Formula	Case	Functional	Remark	Result
Ru (0001), bare	reaction Ru(C6H6)(chd) → C12H13Ru* + H* (by C-H scission; Ru(C6H6)(chd) = (benzene)(1,3-cyclohexadiene)ruthenium) at a full inhibitor layer of (dimethylamino)trimethylsilane (bound by SiMe3(NMe2) → SiC5H14N* + ½ H2; 1.9 per nm²), A = 1.57 nm² per cell	r²SCAN+rVV10	not checked against measurements; the inhibitors move aside, over an unknown barrier	transition-state energy (relative to the separated reactants) -0.45 eV; activation barrier (from the adsorbed state) 0.18 eV; shift of the transition-state energy by the inhibitor (inhibited less uninhibited surface, each at its best site) 2.67 eV; reaction energy (from the separated reactants to the adsorbed products) -1.12 eV
a-Si3N4 with 4.3 NH2/nm² and 4.3 NH/nm²	reaction Ru(tmm)(CO)3 → Ru(tmm)(CO)2* + CO (Ru(tmm)(CO)3 = tricarbonyl(trimethylenemethane)ruthenium) at a full inhibitor layer of benzoic acid (bound by PhCOOH + NH2* → C7H5O2* + NH3; 4.3 per nm²), less one molecule per cell,, A = 1.16 nm² per cell	optB88-vdW//r²SCAN+rVV10	not checked against measurements; a higher saddle may lie on the way; from a constrained structure, not a true saddle; its edge-sharing tetrahedra may be unusually reactive; one patch of a glass that a learned potential made; the slab has a lower form	transition-state energy (relative to the separated reactants) 2.32 eV; activation barrier (from the adsorbed state) 3.07 eV; shift of the transition-state energy by the inhibitor (inhibited less uninhibited surface, each at its best site) 1.61 eV
Mo (110), bare	reaction Hf(NMe2)4 → C8H23HfN4* + H* (by C-H scission; Hf(NMe2)4 = tetrakis(dimethylamido)hafnium) at a full inhibitor layer of pyridine (bound by pyridine → C5H4N* + ½ H2; 4.6 per nm²), A = 1.54 nm² per cell	rev-vdW-DF2//r²SCAN+rVV10	not checked against measurements	transition-state energy (relative to the separated reactants) 1.63 eV; activation barrier (from the adsorbed state) 2.23 eV; shift of the transition-state energy by the inhibitor (inhibited less uninhibited surface, each at its best site) 4.45 eV
a-Ta2O5 (4.7 OH/nm²)	reaction O-H* + HfCl4 → O-HfCl3* + HCl at a full inhibitor layer of bis(dimethylamino)dimethylsilane (bound by SiMe2(NMe2)2 + H* → SiC4H12N* + C2H7N; 3.1 per nm²), A = 1.27 nm² per cell	r²SCAN+rVV10	not checked against measurements; an unconfirmed saddle; one patch of a glass that a learned potential made; the slab has a lower form	transition-state energy (relative to the separated reactants) 0.79 eV; activation barrier (from the adsorbed state) 1.22 eV; shift of the transition-state energy by the inhibitor (inhibited less uninhibited surface, each at its best site) 2.17 eV
amorphous Al2O3 with a surface F density of 7.2 nm⁻²	reaction HfCl4 → HfCl3* + Cl*, A = 1.11 nm² per cell	HSE06-D3(BJ)//r²SCAN+rVV10	r2SCAN+rVV10 missed its lab check on barriers; an unconfirmed saddle; one patch of a glass that a learned potential made; the slab has a lower form	transition-state energy (relative to the separated reactants) -1.44 eV
Pt (111), bare	reaction Hf(NMe2)4 → C8H23HfN4* + H* (by C-H scission; Hf(NMe2)4 = tetrakis(dimethylamido)hafnium) at a full inhibitor layer of trimethoxy(propyl)silane (bound by Si(nPr)(OMe)3 → SiC6H15O3* + ½ H2; 1.8 per nm²), less one molecule per cell,, A = 1.67 nm² per cell	optB88-vdW//r²SCAN+rVV10	not checked against measurements	transition-state energy (relative to the separated reactants) -2.15 eV; activation barrier (from the adsorbed state) 0.95 eV; shift of the transition-state energy by the inhibitor (inhibited less uninhibited surface, each at its best site) 0.76 eV; reaction energy (from the separated reactants to the adsorbed products) -2.99 eV
amorphous SiO2 with 4.1 OH per nm²	reaction [C4H10O3P]* + Ru(dmbd)(CO)3 → [C4H10O3P]Ru(dmbd)(CO)2* + CO (Ru(dmbd)(CO)3 = tricarbonyl(2,3-dimethylbutadiene)ruthenium) at a full inhibitor layer of butylphosphonic acid (bound by BuPO3H2 + OH* → PC4H10O3* + H2O; 3.4 per nm²), less one molecule per cell,, 1.45 nm² cell	ωB97M-V//r²SCAN+rVV10	not checked against measurements; a higher saddle may lie on the way; an unconfirmed saddle; one patch of a glass that a learned potential made; the reference layer relaxed to a lower form; the slab has a lower form	transition-state energy (relative to the separated reactants) 0.76 eV; activation barrier (from the adsorbed state) 1.69 eV
a-GeS2	reaction S-S + HF → S-F + H-S of one molecule with one S-S bond, at one 2.05 Å bond picked for a low transition state and as typical, with the attacked S bonded to 1 S and 1 Ge, and the leaving S to 1 S and 1 Ge at an angle of 100° to the bond	r²SCAN on r²SCAN+rVV10 geometries	barely checked against measurements; a learned potential made the glass; other bonds change too; probably about 0.2 eV too low, to judge by coupled cluster on molecules; the highest of 2 saddles; a higher saddle may lie on the way	transition-state energy (relative to the free gas and the empty glass) 2.18 eV; activation barrier (from the molecule's lowest state beside the bond) 2.43 eV
hydroxylated monoclinic ZrO2(-111), with 4.5 bridging OH per nm²	reaction [C2H3O2]* + Ru(tmm)(CO)3 → [C2H3O2]Ru(tmm)(CO)2* + CO (Ru(tmm)(CO)3 = tricarbonyl(trimethylenemethane)ruthenium) at a full inhibitor layer of acetic acid (bound by AcOH + OH* → C2H3O2* + H2O; 4.5 per nm²), 1.33 nm² cell	HSE06-D3(BJ)//r²SCAN+rVV10	not checked against measurements	transition-state energy (relative to the separated reactants) 1.37 eV; activation barrier (from the adsorbed state) 2.14 eV; reaction energy (from the separated reactants to the adsorbed products) 1.01 eV; reaction energy (from the separated reactants to the separated products) 1.41 eV
amorphous SiOₓ with x = 1.75 (modelled as Si40O70)	reaction Si-Si + H2O → Si-OH + H-Si of one molecule with one Si-Si bond, at one 2.35 Å bond picked for a low product and as typical, with the attacked Si bonded to 3 O and 1 Si, and the leaving Si to 3 O and 1 Si at angles of 102°, 103° and 132° to the bond	rev-vdW-DF2 on r²SCAN+rVV10 geometries	barely checked against measurements; the glass is a bond-switching model; other bonds change too; probably about 0.2 eV too low, to judge by coupled cluster on molecules	transition-state energy (relative to the free gas and the empty glass) 1.82 eV; activation barrier (from the molecule's lowest state beside the bond) 2.36 eV
W (110), bare	reaction [C6H13S]* + MoCl5 → Cl* + [C6H13S]MoCl4 at a full inhibitor layer of hexanethiol (bound by HexSH → C6H13S* + ½ H2; 6.1 per nm²), less one molecule per cell,, A = 1.48 nm² per cell	r²SCAN+rVV10	not checked against measurements; from a constrained structure, not a true saddle; the reference layer relaxed to a lower form; the top may be a constrained point on the way into the layer	transition-state energy (relative to the separated reactants) -0.74 eV
amorphous SiO2 (OH/Si = 1/6, modeled as Si36O75H6)	reaction Si-OH + H2 → Si-H + H2O of one molecule with one Si-OH bond, lowest obtained in a survey of bonds of the same type	rev-vdW-DF2 on r²SCAN+rVV10 geometries	barely checked against measurements; the glass is a bond-switching model; probably about 0.2 eV too low, to judge by coupled cluster on molecules	transition-state energy (relative to the free gas and the empty glass) 2.10 eV